At the r2SCAN meta-GGA level, Ta2MnIr3GaGe2 in P3m1 shows a largest atomic magnetic moment of 3.63 μB, a spontaneous magnetization of 0.00 T, an abs(P(EF)) of 0.00 % and a FM stabilisation energy against the most favourable competing order of -159 meV per magnetic atom.

According to r2SCAN meta-GGA, Mo2CoNiPt3 in P21/m, No. 11 has a largest atomic magnetic moment of 1.80 μB, a spontaneous magnetization of 0.00 T, an abs(P(EF)) of 0.00 % and a FM stabilisation energy against the most favourable competing order of -69 meV per magnetic atom.

At the r²SCAN+rVV10 level, CuCoCr2Te6 in Cm, No. 8 (remark: the magnetic order is undecided) shows a largest atomic magnetic moment of 3.07 μB, a spontaneous magnetization of 0.00 T, an abs(P(EF)) of 0.00 % and a FM stabilisation energy against the most favourable competing order of -2 meV per magnetic atom.

At the HSE06+D3 level, V2OCl4 in C2/m, No. 12 shows a largest atomic magnetic moment of 1.40 μB, a spontaneous magnetization of 0.00 T and a FM stabilisation energy against the most favourable competing order of -7 meV per magnetic atom.

At the r²SCAN+U level, MnReF6 in R-3 shows a largest atomic magnetic moment of 4.26 μB, a spontaneous magnetization of 0.21 T and a FM stabilisation energy against the most favourable competing order of 11.9 meV per magnetic atom.

At the r2SCAN meta-GGA level, Hf2NbFe in Imm2, No. 44 shows a largest atomic magnetic moment of 2.39 μB, a spontaneous magnetization of 0.00 T, an abs(P(EF)) of 0.00 % and a FM stabilisation energy against the most favourable competing order of -16 meV per magnetic atom.

According to r2SCAN meta-GGA, full-Heusler Co2CrSi has a largest atomic magnetic moment of 2.05 μB, a spontaneous magnetization of 1.07 T, an abs(P(EF)) of 100 % and a FM stabilisation energy against the most favourable competing order of 110 meV per magnetic atom.

At the r2SCAN meta-GGA level, Y2Cr3Sn5 in Ibam, No. 72 shows a largest atomic magnetic moment of 3.51 μB, a spontaneous magnetization of 0.00 T, an abs(P(EF)) of 0.00 % and a FM stabilisation energy against the most favourable competing order of -112 meV per magnetic atom.

At the r2SCAN meta-GGA level, InTiO in P4/nmm shows a largest atomic magnetic moment of 0.52 μB, a spontaneous magnetization of 0.00 T, an abs(P(EF)) of 0.00 % and a FM stabilisation energy against the most favourable competing order of -12 meV per magnetic atom.

At the r²SCAN+U level, Cu2FeRh3O7 in P63/mmc, No. 194 (remark: the magnetic order is undecided) shows a largest atomic magnetic moment of 3.65 μB and a spontaneous magnetization of 0.00 T.

At the r2SCAN meta-GGA level, ZrRuO4 in P21/c, No. 14 shows a largest atomic magnetic moment of 1.02 μB, a spontaneous magnetization of 0.00 T, an abs(P(EF)) of 0.00 % and a FM stabilisation energy against the most favourable competing order of -37 meV per magnetic atom.

At the r2SCAN meta-GGA level, CsRb2In6 in I4/mmm, No. 139 shows a largest atomic magnetic moment of 0.07 μB, a spontaneous magnetization of 0.00 T and an abs(P(EF)) of 0.00 %.

At the HSE06 hybrid DFT level, KBaTaReO6 in F-43m, No. 216 shows a largest atomic magnetic moment of 1.38 μB, a spontaneous magnetization of 0.00 T and a FM stabilisation energy against the most favourable competing order of -131 meV per magnetic atom.

According to r2SCAN meta-GGA, RhHfO4 in P21/m, No. 11 has a largest atomic magnetic moment of 0.46 μB, a spontaneous magnetization of 0.00 T and a FM stabilisation energy against the most favourable competing order of -2.5 meV per magnetic atom.

According to r²SCAN+U, NiPdF4 in P21, No. 4 has a largest atomic magnetic moment of 1.75 μB, a spontaneous magnetization of 0.00 T and a FM stabilisation energy against the most favourable competing order of -15 meV per magnetic atom.

According to r2SCAN meta-GGA, HfNi2N in P21/c, No. 14 (remark: the magnetic order is undecided) has a largest atomic magnetic moment of 0.81 μB, a spontaneous magnetization of 0.26 T, an abs(P(EF)) of 59 % and a FM stabilisation energy against the most favourable competing order of 0.0 meV per magnetic atom.

At the r2SCAN meta-GGA level, MnAl3N4 in Pm, No. 6 shows a largest atomic magnetic moment of 3.25 μB, a spontaneous magnetization of 0.54 T, an abs(P(EF)) of 100 % and a FM stabilisation energy against the most favourable competing order of 22 meV per magnetic atom.

According to r²SCAN+U, ZrTi2O5 in Cmcm, No. 63 has a largest atomic magnetic moment of 0.68 μB, a spontaneous magnetization of 0.00 T and a FM stabilisation energy against the most favourable competing order of -6 meV per magnetic atom.

At the r2SCAN meta-GGA level, Sc2Mn5 in P1, No. 1 shows a largest atomic magnetic moment of 3.79 μB, a spontaneous magnetization of 0.00 T, an abs(P(EF)) of 0.00 % and a FM stabilisation energy against the most favourable competing order of -197 meV per magnetic atom.

According to r²SCAN+U, ZrV2O6 in I4/mmm has a largest atomic magnetic moment of 0.69 μB, a spontaneous magnetization of 0.00 T and a FM stabilisation energy against the most favourable competing order of -9 meV per magnetic atom.

According to r2SCAN meta-GGA, CsFeSiO4 in Pmc21, No. 26 has a largest atomic magnetic moment of 3.49 μB, a spontaneous magnetization of 0.00 T and a FM stabilisation energy against the most favourable competing order of -397.8 meV per magnetic atom.

According to r2SCAN meta-GGA, Mn5Pd4Ga3 in P4/mmm, No. 123 has a largest atomic magnetic moment of 4.02 μB, a spontaneous magnetization of 0.14 T, an abs(P(EF)) of 26 % and a FM stabilisation energy against the most favourable competing order of -39 meV per magnetic atom.

According to r²SCAN+rVV10, PtVSbS6 in C2/m, No. 12 (remark: the magnetic order is undecided) has a largest atomic magnetic moment of 1.47 μB, a spontaneous magnetization of 0.00 T, an abs(P(EF)) of 0.00 % and a FM stabilisation energy against the most favourable competing order of -2 meV per magnetic atom.

At the r2SCAN meta-GGA level, BaMnSbSe4 in Pnma, No. 62 shows a largest atomic magnetic moment of 3.87 μB, a spontaneous magnetization of 0.23 T and a FM stabilisation energy against the most favourable competing order of 7 meV per magnetic atom.

According to r²SCAN+U, Co5AsO8 in R-3m, No. 166 has a largest atomic magnetic moment of 2.50 μB, a spontaneous magnetization of 0.16 T, an abs(P(EF)) of 100 % and a FM stabilisation energy against the most favourable competing order of -48 meV per magnetic atom.

According to r2SCAN meta-GGA, MnFeSi5 in Cmmm, No. 65 has a largest atomic magnetic moment of 0.71 μB, a spontaneous magnetization of 0.00 T, an abs(P(EF)) of 0.00 % and a FM stabilisation energy against the most favourable competing order of -7 meV per magnetic atom.

At the r2SCAN meta-GGA level, GdCu3O3 in P2/c, No. 13 shows a largest atomic magnetic moment of 6.84 μB, a spontaneous magnetization of 0.00 T and a FM stabilisation energy against the most favourable competing order of -5 meV per magnetic atom.

According to GGA-PBEsol, HfMoFeCo3Al2 in Pmm2, No. 25 has a largest atomic magnetic moment of 0.84 μB, a spontaneous magnetization of 0.34 T, an abs(P(EF)) of 90 % and a FM stabilisation energy against the most favourable competing order of 11 meV per magnetic atom.

According to r²SCAN+U, Mg4Ni2SiO8 in I4/mmm, No. 139 has a largest atomic magnetic moment of 1.65 μB, a spontaneous magnetization of 0.00 T and a FM stabilisation energy against the most favourable competing order of -117 meV per magnetic atom.

According to r²SCAN+U, NiFeHfO5 in Pca21, No. 29 has a largest atomic magnetic moment of 3.85 μB, a spontaneous magnetization of 0.17 T and a FM stabilisation energy against the most favourable competing order of -95 meV per magnetic atom.

According to HSE06 hybrid DFT, La4Ti2ReO12 in R-3 has a largest atomic magnetic moment of 1.40 μB, a spontaneous magnetization of 0.00 T and a FM stabilisation energy against the most favourable competing order of -15 meV per magnetic atom.

At the r²SCAN+U level, LiCuVF7 in C2/c, No. 15 (remark: the magnetic order is undecided) shows a largest atomic magnetic moment of 0.78 μB, a spontaneous magnetization of 0.09 T and a FM stabilisation energy against the most favourable competing order of -9 meV per magnetic atom.